First-principles data

beta-Ga2O3 (space group C2/m, monoclinic), Ti(Ga) defect, on the 4i site with 6 O neighbours at a mean 2.00 Å by DD-RSH-CAM (remark: this method missed its lab check on levels) → emission linewidth at 300 K for hole capture by the 0 charge state 0.74 eV
cyclo[C(CH2CH3)CH2CH2CH2CH]_ads → cyclo[C(CH2CH3)CH2CH2CHCH]_ads + H_ads at the iridium (211) surface by harmonic transition-state theory on RPBE//rev-vdW-DF2 → log10 of the rate constant of the forward reaction in s⁻¹ at 200 °C 10.6, log10 of the rate constant of the forward reaction in s⁻¹ at 300 °C 11.0, log10 of the rate constant of the forward reaction in s⁻¹ at 400 °C 11.3, log10 of the reverse rate coefficient in s⁻¹ per surface site at 300 °C, for unit coverages of the reacting species 4.8, log10 γ at 300 °C, γ = reaction probability per gas-surface collision -0.4
SiOH* → OH* + Si* on Ru(0001) by RPBE//rev-vdW-DF2 (remark: not checked against measurements) → ΔEr (each adsorbed species calculated separately) 1.13 eV
SiH3F adsorbate on a Si/Ti-terminated (131) slab of C54-type TiSi2 (bulk axes a < b < c) by detailed balance with unit sticking on RPBE//rev-vdW-DF2 (remark: the same calculation in rev-vdW-DF2 missed its lab check on binding energies) → lg(k_des/s⁻¹) at T = 200 °C 10.3, lg(k_des/s⁻¹) at T = 300 °C 11.4, lg(k_des/s⁻¹) at T = 400 °C 12.1
low-density amorphous InGaZnO4 (4.75 g/cm³), Zn atom (neighbours O at 1.91, 1.92 and 1.95 Å; H at 1.77 Å; nearest metal Zn at 2.90 Å; 1.69 Å from the defect) at an O vacancy holding one H (charge -1; as H on metal; the missing O was bonded to 1 In and 3 Zn; nearest metals Zn at 1.7 Å, In at 2.0 Å, Zn at 2.3 Å, Zn at 3.1 Å and Zn at 3.2 Å) by r²SCAN (remark: such values missed their lab check; a learned potential made the glass; it may ionize in a larger cell; metals trap two of the electrons, and in HSE06 such forms are almost never as stable as charge +1) → QCC C_Q for Zn-67 22.0 MHz, EFG asymmetry parameter η 0.37
regular Hf-O bond near the interface of HfO2 on Si(001), 1.7 Å into the amorphous HfO2 from interface 1, the upper (001) face of Si against HfO2, total charge 0, reaction: among the atoms of Hf-O + H2, a step that breaks Si-O and H-H and forms Si-H, O-Hf and O-H by r²SCAN + transition-state theory with a kT/h prefactor (remark: one path at one site in one model; a more direct path may be much lower; an end point may not be fully relaxed; more than one step, with one saddle converged; not checked against measurements) → log10 k_−1 (k_−1 in s⁻¹, reverse step, ZPE-corrected) at 125 °C 0.7, log10 k_−1 (k_−1 in s⁻¹, reverse step, ZPE-corrected) at 400 °C 5.9
Mo(110) (clean surface), H2O adsorbed on a full inhibitor layer of butylphosphonic acid (bound by BuPO3H2 → PC4H10O3* + ½ H2; 5.9 per nm²), 1.54 nm² cell by r²SCAN+rVV10 (remark: includes a rearrangement of the surface) → difference in cell dipole moment, after minus before adsorption (positive if its positive end points outward) -0.34 e Å, adsorption-induced work function change 0.40 eV, adsorption-energy ZPE correction 0.04 eV, harmonic entropy change of adsorption, ΔS_ads(250 °C, 1 bar) -95 J/(mol K)
lone bismuth adatom on suspended monolayer graphene with a single C vacancy whose 3 bordering atoms are all nitrogen substitutionals, at the transition state for passing through by r²SCAN+rVV10 → E_def of the sheet 7.51 eV
aqueous-phase complex formation equilibrium [Fe(H2O)6]³⁺ + CHN4⁻ ⇄ [Fe(CH2N4)(OH)(H2O)4]²⁺ + H2O, ligand, in any protonation state: tetrazolate by LC-ωPBE-D3(BJ)/SMD//B3LYP-D4 with no outer waters (remark: the same calculation in ωB97M-V/SMD missed its lab check; the method's mean absolute error on like measurements is 8.8 log units) → log10 of the association constant at 25 °C 15.7
OH-terminated amorphous SiO2 (4.1 OH nm⁻²), reaction [C5H9O2]* + Hf(NMe2)4 → NMe2* + [C5H9O2]Hf(NMe2)3 (Hf(NMe2)4 = tetrakis(dimethylamido)hafnium) at a full inhibitor layer of pivalic acid (bound by tBuCOOH + OH* → C5H9O2* + H2O; 2.8 per nm²), 1.45 nm² cell by ωB97M-V//r²SCAN+rVV10 (remark: not checked against measurements; one patch of a glass that a learned potential made; the slab has a lower form) → reaction energy from the separated reactants to the adsorbed products -1.72 eV, ΔE_rxn (separated reactants → separated products) -0.20 eV
aqueous [NbOF3(H2O)2], octahedral, singlet by B3LYP-D4/C-PCM with 12 explicit outer waters → average bond distance r(Nb–F) 1.932 Å, average Nb–O distance to the oxo ligands 1.737 Å, ⟨r(Nb–OH2)⟩ 2.250 Å, number of H-bonds donated to outer-shell waters 4, H-bond count with outer waters (solute as acceptor) 3
hydroxylated monoclinic ZrO2(-111), with 4.5 bridging OH per nm², H2 adsorbed on a full inhibitor layer of butanal (bound by butanal + H* → C4H9O*; 3.0 per nm²), 1.33 nm² cell by transition-state theory on optB88-vdW//r²SCAN+rVV10 (remark: r2SCAN+rVV10 missed its lab check on layers' densities and losses; the reference surface relaxed to a lower form) → lg(k_des/s⁻¹), molecular desorption, T = 150 °C 12.9, lg(k_des/s⁻¹), molecular desorption, T = 250 °C 13.0, lg(k_des/s⁻¹), molecular desorption, T = 350 °C 13.1, lg(k_des/s⁻¹), molecular desorption, T = 450 °C 13.1
the gas-phase ion-pair formation e⁻ + TeH(SiMe3) → TeH⁻ + SiMe3⁺ + e⁻ by B2GP-PLYP-D3(BJ)//ωB97X-D3(BJ) (remark: not checked against measurements) → thermodynamic energy threshold E_thr at 0 K 7.15 eV
HfZrO4 (space group Pc), C on O's site next to a vacancy of O, polar orthorhombic phase, Hf and Zr in alternate (001) planes, charge -1, spin 1/2, on the O site with 1 Hf and 2 Zr at a mean 2.11 Å and the O site with 2 Hf and 2 Zr at a mean 2.19 Å, about C1 symmetry, nucleus: O with 2 Zr at 2.13 to 2.18 Å and 2 Hf at 2.13 to 2.28 Å, 2.18 Å from the atom with the most spin by DD-PBE0 on HSE06 geometries (remark: this charge is never the stable one) → isotropic part of the ¹⁷O hyperfine tensor -17.6 MHz, b(¹⁷O) in A∥ = a + 2b -2.22 MHz, ¹⁷O nuclear quadrupole coupling e²Qq/h -1.17 MHz, net spin within the atom's Voronoi cell 0.017 electrons
vapor-phase conversion of Mo(CO)5 into Mo(SiH2Cl)Cl(CO)5 via SiH2Cl2 oxidative addition by ωB97X-D3(BJ) → S(products) − S(reactants) at 298 K and 1 bar -163.1 J/(mol K), ZPE correction to ΔH_rxn 3.5 kJ mol⁻¹
interstitial C inside the layer in free-standing monolayer 1T-SnS2 by r²SCAN+rVV10 with spin–orbit coupling (remark: depends on the cell's size; the same atoms are lower as another defect; such values missed their lab check) → charge-state transition level (0/1+) referenced to the VBM 1.40 eV, charge-state transition level (0/1+) under the CBM 0.56 eV, ε(+1/0) vs. vacuum -5.71 eV, charge-state transition level (1−/0) referenced to the VBM 2.09 eV, charge-state transition level (1−/0) under the CBM -0.13 eV, ε(0/-1) vs. vacuum -5.03 eV
amorphous In-Ga oxide (In:Ga = 1:5), Ga atom (neighbours O at 1.86, 1.86, 1.96, 2.01 and 2.02 Å; nearest metal Ga at 2.81 Å; 2.97 Å from the defect) at interstitial H (charge +1; as a hydroxyl; nearest metals Ga at 2.4 Å, Ga at 2.5 Å, In at 2.7 Å, Ga at 2.8 Å and Ga at 3.0 Å) by r²SCAN (remark: such values missed their lab check; a learned potential made the glass) → nuclear quadrupole coupling constant C_Q of ⁷¹Ga -16.2 MHz, EFG asymmetry parameter η 0.89
amorphous indium gallium oxide with an atomic In:Ga ratio of 1:1, Ga atom (bonded to 4 O; 3.30 Å from the defect) at an O vacancy (charge 0; the missing O was bonded to 3 Ga; nearest metals Ga at 1.5 Å, Ga at 1.7 Å, Ga at 2.5 Å, In at 3.0 Å and Ga at 3.3 Å) by r²SCAN (remark: not checked against measurements; a learned potential made the glass; with the core hole its sign may differ) → initial-state chemical shift of the Ga 1s binding energy from its mean in the defect-free film -0.11 eV, initial-state chemical shift of the Ga 1s XPS binding energy from the same atom's defect-free value -0.12 eV
the reaction SiH2I2* → SiH2I* + I* on Si-terminated NbSi2(10-12) by r²SCAN+rVV10//rev-vdW-DF2 (remark: not checked against measurements; an adsorbate has partly split; a bond is so stretched that an adsorbate may be little more than its pieces) → ΔEr (each adsorbed species calculated separately) -0.85 eV
monoclinic HfO2(001) on amorphous SiO2, Si atom (bonded to 3 O at 1.70 to 1.75 Å and 1 Hf at 2.90 Å; 1.4 Å from the defect's centre; 0.6 Å into the amorphous SiO2 from the interface) at an O vacancy (charge -1; spin moment 1 μB; 0.2 Å into the monoclinic HfO2 from the interface) in a stack by r²SCAN ΔSCF on HSE06 geometries (remark: atoms' shifts narrowly missed their lab check; one small model of the interface; the mean of any spin-split line; the frozen core made Si's shifts 12% too large in test molecules) → ΔBE(Si 2p) vs. the interior mean of defect-free amorphous SiO2 -2.60 eV
vacancy-compensated Sr-doped Pca2₁ HfO2, Sr on 9.38% of cation sites and vacancies on 4.69% of O sites, stress-free, one quasi-random Hf29Sr3O61 cell by HSE06 (remark: not checked against measurements; the polar phase is strongly distorted) → mean high-frequency relative permittivity 4.24
gas-phase reaction MoO2Br2 + HOSiH2OSiH2OH → MoO(OSiH2OSiH2OH)(OH)Br2, second reactant: a molecular model of a pair of neighbouring silanols; surface modeled: silica by ωB97M-V//ωB97X-D3(BJ) (remark: not checked against measurements; the new group bends back onto the metal, which a surface may not allow) → molar reaction enthalpy ΔrH at T = 298 K -50.7 kJ mol⁻¹, Gibbs free energy of the products relative to the reactants at 100 °C and 1 bar 27.9 kJ mol⁻¹, Gibbs free energy of the products relative to the reactants at 200 °C and 1 bar 48.7 kJ mol⁻¹, Gibbs free energy of the products relative to the reactants at 300 °C and 1 bar 69.3 kJ mol⁻¹, Gibbs free energy of the products relative to the reactants at 400 °C and 1 bar 89.6 kJ mol⁻¹
one Ga atom on free-standing monolayer 1H-TaS2 with one Ta vacancy by RPBE on rev-vdW-DF2 geometries (remark: the same calculation in r2SCAN+rVV10 missed its lab check) → binding energy at the most stable site, relative to the free atom (positive = bound) 4.70 eV, saddle-point energy for passing through, measured from the free-atom limit -2.40 eV, energy relative to an adatom on the pristine sheet at its deepest site -2.03 eV, ETS for penetration vs. adatom on the pristine sheet 0.28 eV
dissociative attachment of a free electron to MoCl2I (gas phase, products MoClI⁻ and Cl) by r²SCAN-D4//ωB97X-D3(BJ) (remark: not checked against measurements) → thermodynamic energy threshold E_thr at 0 K 1.43 eV
the gas-phase reaction W(CO)5(PEt3) → W(CO)5 + PEt3 by a collision-limit estimate on PBE0-D3(BJ) (remark: not checked against measurements) → log10 of an upper bound on the high-pressure rate constant in s⁻¹ at 200 °C -6.7, log10 of an upper bound on the high-pressure rate constant in s⁻¹ at 300 °C -2.0, log10 of an upper bound on the high-pressure rate constant in s⁻¹ at 400 °C 1.2
otherwise Cl-passivated Si(001)-(2×1) surface, band of the bend of SiH bonded to three Si (2 modes per cell) at the reacting site after the step H2Se(g) → SeH* + H* (at the two atoms of one dimer (bare Si and bare Si)), 2.4 nm² cell by r²SCAN+rVV10 (remark: the product may have lower forms) → harmonic vibrational frequency of the band's lowest mode 608 cm-1, harmonic wavenumber of the highest mode in the band 613 cm-1
amorphous multicomponent oxide with In, Ga and Zn cations in a mole ratio of 4:2:3, O atom (bonded to 2 In and 2 Ga; 3.68 Å from the defect) at interstitial H (charge +1; as a hydroxyl; nearest metals Zn at 2.3 Å, In at 2.4 Å, Ga at 2.5 Å, Zn at 2.7 Å and In at 3.0 Å) by LAK on r²SCAN geometries (remark: such values missed their lab check; a learned potential made the glass; includes a lasting rearrangement of the glass) → nuclear quadrupole coupling constant C_Q of ¹⁷O 3.33 MHz
ZnF2(110), ligand transfer F* + SiHCl(CH3)2 → Cl* + SiHF(CH3)2, which hands Cl to a top Zn atom (originally bonded to 5 F), 1.65 nm² cell by RPBE//r²SCAN+rVV10 (remark: r2SCAN+rVV10 missed its lab check on barriers) → activation energy from the adsorbed state 0.84 eV, saddle-point energy relative to the separated reactants 0.81 eV, ETS − E_products(ads) 0.62 eV
gas-phase reaction Sc(OiPr)3 → Sc(OH)(OiPr)2 + propene by CCSD(T)//PBE0-D3(BJ) (remark: not checked against measurements) → ΔH‡ (298 K), one step 280.0 kJ mol⁻¹
Ta (space group Im-3m, cubic), Li(Ta) defect by r²SCAN → ΔV_rel, 216-site supercell -3.2 Å3, minimum interatomic distance between the defect atom and Ta 2.85 Å, Bader net charge of the lithium atom forming the defect 0.82 e
amorphous Ga-Zn oxide (Ga:Zn = 1:2), Ga atom (neighbours O at 1.85, 1.85, 1.85 and 1.87 Å; nearest metal Ga at 2.73 Å; 4.3 Å from the defect) at an O vacancy (charge +1; the missing O was bonded to 1 Ga and 3 Zn; nearest metals Ga at 2.0 Å, Zn at 2.2 Å, Zn at 2.3 Å, Zn at 2.7 Å and Zn at 3.3 Å) by LAK on r²SCAN geometries (remark: a learned potential made the glass; this form is never the stable one in HSE06) → spin-up minus spin-down s-electron count in the atomic PAW sphere 0.002 electrons, p-projected spin density integrated over the atomic PAW sphere -0.001 electrons, d-projected spin population within the atomic PAW sphere 0.002 electrons
TiN(100) (clean surface), reaction MeSH → CH3S* + H* (by C-H scission, with the H going to the surface's N; MeSH = methanethiol), 1.16 nm² cell, gas at 10 Pa by transition-state theory on r²SCAN+rVV10 (remark: this method missed its lab check on sticking probabilities; the product can fall back, so it assumes a further step that takes 1 s; with estimated vibrations) → log10 of the site-normalised net rate (s⁻¹) at 150 °C, parallel reactions not considered -15.0, log10 of the site-normalised net rate (s⁻¹) at 250 °C, parallel reactions not considered -14.6, log10 of the site-normalised net rate (s⁻¹) at 350 °C, parallel reactions not considered -14.2, log10 of the site-normalised net rate (s⁻¹) at 450 °C, parallel reactions not considered -13.9